{"compound": "amorphous InZnO_x (In/Zn = 5/1)", "system": "In atom (bonded to 5 O; 3.92 Å from the defect) at interstitial H (charge -1; as H on metal; nearest metals In at 1.8 Å, In at 1.9 Å, In at 2.1 Å, Zn at 3.1 Å and In at 3.4 Å)", "method": "HSE06 on r2SCAN geometries", "remark": "such values missed their lab check, which had only other elements; a learned potential made the glass; the structure isn't a minimum in HSE06; usually not the lowest form at this charge", "quadrupole coupling C_Q of ¹¹⁵In [MHz]": -304}
{"compound": "amorphous indium gallium zinc oxide with an atomic ratio of In:Ga:Zn = 5:1:6", "system": "In atom (bonded to 5 O at 2.07 to 2.21 Å), quenched structure 5, no defects", "method": "r2SCAN with semicore states", "remark": "such values missed their lab check, which had only other elements; a learned potential made the glass", "quadrupole coupling C_Q of ¹¹⁵In [MHz]": -228}
{"compound": "In2O3 (amorphous)", "system": "In atom (bonded to 6 O; 2.57 Å from the defect) at an O vacancy (charge +2; the missing O was bonded to 4 In; nearest metals In at 2.1 Å, In at 2.3 Å, In at 2.6 Å, In at 2.7 Å and In at 3.3 Å)", "method": "HSE06 on r2SCAN geometries", "remark": "such values missed their lab check, which had only other elements; a learned potential made the glass", "quadrupole coupling C_Q of ¹¹⁵In [MHz]": 297}
{"compound": "amorphous indium gallium zinc oxide with an atomic ratio of In:Ga:Zn = 1:1:2", "system": "In atom (bonded to 5 O and 1 H; to 6 O without the defect; 2.02 Å from the defect) at an O vacancy with one H 4.3 Å away (charge -1; as H on metal; the missing O was bonded to 2 In and 2 Zn; the metals nearest to the vacant site are In at 1.7 Å, Zn at 1.9 Å, Zn at 2.0 Å, Zn at 2.6 Å and Zn at 3.3 Å)", "method": "DFT (r2SCAN)", "remark": "such values missed their lab check, which had only other elements; a learned potential made the glass; it may ionize in a larger cell; metals trap two of the electrons, and in HSE06 such forms are almost never as stable as charge +1; includes a lasting rearrangement of the glass", "quadrupole coupling C_Q of ¹¹⁵In [MHz]": 199, "field-gradient asymmetry η": 0.79}
{"compound": "amorphous indium gallium zinc oxide with an atomic ratio of In:Ga:Zn = 4:1:1", "system": "In atom (bonded to 5 O; 2.01 Å from the defect) at an O vacancy with one H 4.0 Å away (charge -1; as H on metal; the missing O was bonded to 4 In; the metals nearest to the vacant site are In at 1.7 Å, In at 1.9 Å, In at 2.0 Å, Zn at 3.7 Å and Ga at 3.8 Å)", "method": "LAK on r2SCAN geometries", "remark": "such values missed their lab check, which had only other elements; a learned potential made the glass; metals trap two of the electrons, and in HSE06 such forms are almost never as stable as charge +1", "quadrupole coupling C_Q of ¹¹⁵In [MHz]": 165}
{"compound": "amorphous indium gallium zinc oxide with an atomic ratio of In:Ga:Zn = 2:1:3", "system": "In atom (bonded to 5 O at 2.14 to 2.26 Å), quenched structure 4, no defects", "method": "LAK on r2SCAN geometries", "remark": "such values missed their lab check, which had only other elements; a learned potential made the glass", "quadrupole coupling C_Q of ¹¹⁵In [MHz]": -250}
{"compound": "amorphous indium gallium zinc oxide with an atomic ratio of In:Ga:Zn = 2:3:1", "system": "In atom (bonded to 5 O; 2.89 Å from the defect) at interstitial H (charge +1; as a hydroxyl; nearest metals Ga at 2.3 Å, In at 2.6 Å, In at 2.7 Å, In at 2.9 Å and In at 2.9 Å)", "method": "HSE06 on r2SCAN geometries", "remark": "such values missed their lab check, which had only other elements; a learned potential made the glass", "quadrupole coupling C_Q of ¹¹⁵In [MHz]": 226}
{"compound": "amorphous indium gallium zinc oxide with an atomic ratio of In:Ga:Zn = 1:3:6", "system": "In atom (bonded to 4 O; 3.98 Å from the defect) at an O vacancy holding one H (charge +1; as H on metal; the missing O was bonded to 4 Zn; nearest metals Zn at 1.8 Å, Zn at 2.1 Å, Zn at 2.7 Å, Zn at 2.8 Å and Ga at 3.5 Å)", "method": "HSE06 on r2SCAN geometries", "remark": "such values missed their lab check, which had only other elements; a learned potential made the glass", "quadrupole coupling C_Q of ¹¹⁵In [MHz]": -293}
{"compound": "amorphous indium gallium zinc oxide with an atomic ratio of In:Ga:Zn = 3:1:1", "system": "In atom (bonded to 5 O; to 6 O without the defect; 2.61 Å from the defect) at an O vacancy (charge 0; the missing O was bonded to 4 In; nearest metals In at 1.9 Å, In at 2.3 Å, In at 2.6 Å, In at 2.6 Å and In at 2.8 Å)", "method": "LAK on r2SCAN geometries", "remark": "such values missed their lab check, which had only other elements; a learned potential made the glass; it may ionize in a larger cell", "quadrupole coupling C_Q of ¹¹⁵In [MHz]": 179}
{"compound": "amorphous indium gallium zinc oxide with an atomic ratio of In:Ga:Zn = 3:2:1", "system": "In atom (neighbours O at 2.14, 2.14, 2.15, 2.40 and 2.49 Å; H at 1.80 Å; nearest metal In at 3.16 Å; 1.8 Å from the defect) at an O vacancy holding one H (charge +1; as H on metal; the missing O was bonded to 3 In; nearest metals In at 2.0 Å, In at 2.5 Å, In at 3.2 Å, In at 3.3 Å and Ga at 3.5 Å)", "method": "HSE06 on r2SCAN geometries", "remark": "such values missed their lab check, which had only other elements; a learned potential made the glass", "quadrupole coupling C_Q of ¹¹⁵In [MHz]": -340, "field-gradient asymmetry η": 0.29}
{"compound": "amorphous In-Ga oxide (In:Ga = 1:1)", "system": "In atom (bonded to 5 O; 3.90 Å from the defect) at an O vacancy with one H 2.6 Å away (charge -1; as H on metal; the missing O was bonded to 2 In and 1 Ga; the metals nearest to the vacant site are Ga at 1.6 Å, In at 1.9 Å, In at 2.0 Å, Ga at 3.6 Å and In at 3.7 Å)", "method": "HSE06 on r2SCAN geometries", "remark": "such values missed their lab check, which had only other elements; a learned potential made the glass; metals trap two of the electrons, and in HSE06 such forms are almost never as stable as charge +1", "quadrupole coupling C_Q of ¹¹⁵In [MHz]": -165}
{"compound": "amorphous InGaO_x (In/Ga = 1/2)", "system": "In atom (bonded to 5 O; 3.87 Å from the defect) at an O vacancy holding one H (charge -1; as H on metal; the missing O was bonded to 3 Ga; nearest metals Ga at 1.6 Å, In at 2.2 Å, Ga at 2.3 Å, Ga at 2.9 Å and Ga at 3.4 Å)", "method": "LAK on r2SCAN geometries", "remark": "such values missed their lab check, which had only other elements; a learned potential made the glass; metals trap two of the electrons, and in HSE06 such forms are almost never as stable as charge +1; the sign means little, as η is near 1", "quadrupole coupling C_Q of ¹¹⁵In [MHz]": 308}
{"compound": "amorphous indium gallium zinc oxide with an atomic ratio of In:Ga:Zn = 1:2:1", "system": "In atom (bonded to 5 O; to 6 O without the defect; 2.48 Å from the defect) at an O vacancy (charge +2; the missing O was bonded to 2 In, 1 Ga and 1 Zn; nearest metals In at 2.3 Å, In at 2.5 Å, Ga at 2.5 Å, Zn at 2.5 Å and In at 3.3 Å)", "method": "HSE06 on r2SCAN geometries", "remark": "such values missed their lab check, which had only other elements; a learned potential made the glass", "quadrupole coupling C_Q of ¹¹⁵In [MHz]": 366}
{"compound": "amorphous In-Zn oxide (In:Zn = 1:2)", "system": "In atom (bonded to 6 O; 3.98 Å from the defect) at an O vacancy holding one H (charge -1; as H on metal; the missing O was bonded to 5 Zn; nearest metals Zn at 1.8 Å, Zn at 1.9 Å, Zn at 2.1 Å, Zn at 2.2 Å and Zn at 2.3 Å)", "method": "HSE06 on r2SCAN geometries", "remark": "such values missed their lab check, which had only other elements; a learned potential made the glass; it may ionize in a larger cell; metals trap two of the electrons, and in HSE06 such forms are almost never as stable as charge +1", "quadrupole coupling C_Q of ¹¹⁵In [MHz]": 188}
{"compound": "amorphous In-Ga-Zn oxide (In:Ga:Zn = 10:1:1)", "system": "In atom (bonded to 4 O and 1 H; to 5 O without the defect; 1.99 Å from the defect) at an O vacancy with one H 2.6 Å away (charge -1; as H on metal; the missing O was bonded to 3 In; the metals nearest to the vacant site are In at 1.9 Å, In at 2.2 Å, In at 2.3 Å, In at 2.9 Å and Zn at 3.2 Å)", "method": "HSE06 on r2SCAN geometries", "remark": "such values missed their lab check, which had only other elements; a learned potential made the glass; it may ionize in a larger cell; metals trap two of the electrons, and in HSE06 such forms are almost never as stable as charge +1", "quadrupole coupling C_Q of ¹¹⁵In [MHz]": 132}
{"compound": "amorphous InGaO_x (In/Ga = 2/1)", "system": "In atom (bonded to 5 O at 2.03 to 2.31 Å), quenched structure 6, no defects", "method": "r2SCAN with semicore states", "remark": "such values missed their lab check, which had only other elements; a learned potential made the glass", "quadrupole coupling C_Q of ¹¹⁵In [MHz]": -326}
{"compound": "a-InGaZnO4 (cooling rate 3 K/ps)", "system": "In atom (with a share of the trapped electrons; neighbours O at 2.24, 2.29 and 2.39 Å; nearest metal Zn at 3.03 Å; 4.14 Å from the defect) at interstitial H (charge -1; as a hydroxyl; nearest metals Ga at 2.4 Å, Ga at 2.4 Å, Zn at 2.6 Å, Ga at 3.2 Å and Ga at 3.3 Å)", "method": "HSE06 on r2SCAN geometries", "remark": "such values missed their lab check, which had only other elements; a learned potential made the glass; it may ionize in a larger cell; metals trap two of the electrons, and in HSE06 such forms are almost never as stable as charge +1", "quadrupole coupling C_Q of ¹¹⁵In [MHz]": 395, "field-gradient asymmetry η": 0.40}
{"compound": "amorphous indium gallium zinc oxide with an atomic ratio of In:Ga:Zn = 5:1:3", "system": "In atom (bonded to 6 O; 3.48 Å from the defect) at an O vacancy with one H 3.8 Å away (charge -1; as H on metal; the missing O was bonded to 1 Ga and 2 Zn; the metals nearest to the vacant site are In at 1.6 Å, In at 1.8 Å, Zn at 1.9 Å, Zn at 3.5 Å and In at 3.6 Å)", "method": "LAK on r2SCAN geometries", "remark": "such values missed their lab check, which had only other elements; a learned potential made the glass; it may ionize in a larger cell; metals trap two of the electrons, and in HSE06 such forms are almost never as stable as charge +1", "quadrupole coupling C_Q of ¹¹⁵In [MHz]": 259}
{"compound": "amorphous InZnO_x (In/Zn = 2/1)", "system": "In atom (bonded to 5 O; 3.89 Å from the defect) at interstitial H (charge -1; as H on metal; nearest metals In at 1.9 Å, In at 2.0 Å, Zn at 2.9 Å, In at 3.1 Å and In at 3.1 Å)", "method": "HSE06 on r2SCAN geometries", "remark": "such values missed their lab check, which had only other elements; a learned potential made the glass; usually not the lowest form at this charge", "quadrupole coupling C_Q of ¹¹⁵In [MHz]": 253}
{"compound": "amorphous InZnO_x (In/Zn = 1/3)", "system": "In atom (bonded to 5 O; 3.84 Å from the defect) at an O vacancy holding one H (charge -1; as H on metal; the missing O was bonded to 2 In and 2 Zn; nearest metals Zn at 1.9 Å, In at 1.9 Å, Zn at 2.1 Å, In at 2.4 Å and Zn at 2.7 Å)", "method": "HSE06 on r2SCAN geometries", "remark": "such values missed their lab check, which had only other elements; a learned potential made the glass; it may ionize in a larger cell; metals trap two of the electrons, and in HSE06 such forms are almost never as stable as charge +1", "quadrupole coupling C_Q of ¹¹⁵In [MHz]": 214}
{"compound": "amorphous InGaO_x (In/Ga = 3/1)", "system": "In atom (bonded to 5 O; 3.28 Å from the defect) at an O vacancy holding one H (charge +1; as H on metal; the missing O was bonded to 4 In; nearest metals In at 2.0 Å, In at 2.2 Å, In at 2.4 Å, In at 2.6 Å and In at 3.3 Å)", "method": "DFT (r2SCAN)", "remark": "such values missed their lab check, which had only other elements; a learned potential made the glass", "quadrupole coupling C_Q of ¹¹⁵In [MHz]": -291, "field-gradient asymmetry η": 0.51}
{"compound": "amorphous In-Ga-Zn oxide (In:Ga:Zn = 4:2:3)", "system": "In atom (bonded to 5 O; 2.58 Å from the defect) at an O vacancy with one H 2.2 Å away (charge -1; as H on metal; the missing O was bonded to 1 In, 1 Ga and 2 Zn; the metals nearest to the vacant site are Zn at 1.4 Å, Ga at 1.5 Å, Zn at 2.0 Å, In at 2.4 Å and Zn at 3.4 Å)", "method": "DFT (r2SCAN)", "remark": "such values missed their lab check, which had only other elements; a learned potential made the glass; it may ionize in a larger cell; metals trap two of the electrons, and in HSE06 such forms are almost never as stable as charge +1", "quadrupole coupling C_Q of ¹¹⁵In [MHz]": -159, "field-gradient asymmetry η": 0.71}
{"compound": "amorphous indium gallium zinc oxide with an atomic ratio of In:Ga:Zn = 2:1:2", "system": "In atom (with a share of the trapped electrons; neighbours O at 2.19, 2.22, 2.40 and 2.44 Å; nearest metal Zn at 2.94 Å; 1.94 Å from the defect) at an O vacancy with one H 2.2 Å away (charge -1; as H on metal; the missing O was bonded to 1 In and 3 Zn; the metals nearest to the vacant site are Zn at 1.5 Å, In at 1.9 Å, Zn at 2.4 Å, Zn at 2.5 Å and Zn at 3.7 Å)", "method": "LAK on r2SCAN geometries", "remark": "such values missed their lab check, which had only other elements; a learned potential made the glass; metals trap two of the electrons, and in HSE06 such forms are almost never as stable as charge +1", "quadrupole coupling C_Q of ¹¹⁵In [MHz]": -262, "field-gradient asymmetry η": 0.59}
{"compound": "amorphous indium gallium zinc oxide with an atomic ratio of In:Ga:Zn = 2:1:1", "system": "In atom (bonded to 5 O; 2.79 Å from the defect) at an O vacancy with one H 2.3 Å away (charge -1; as H on metal; the missing O was bonded to 1 In and 2 Ga; the metals nearest to the vacant site are Ga at 1.7 Å, In at 1.7 Å, Ga at 2.2 Å, Zn at 3.2 Å and In at 3.2 Å)", "method": "LAK on r2SCAN geometries", "remark": "such values missed their lab check, which had only other elements; a learned potential made the glass; it may ionize in a larger cell; metals trap two of the electrons, and in HSE06 such forms are almost never as stable as charge +1", "quadrupole coupling C_Q of ¹¹⁵In [MHz]": 244}